Simulation summary

| formula | space group | functional | result |
|---|---|---|---|
| IrZrPtS5 | P-1 | r2SCAN+rVV10 | D_calc 6.64 g/cm3; ΔE vs. competing phases 112 meV per atom; crystal binding energy relative to isolated atoms 5.28 eV per atom |
| Mo2SnO6 | P42/mnm | r2SCAN+U+rVV10 | magnetic moment 0.44 μ_B/atom |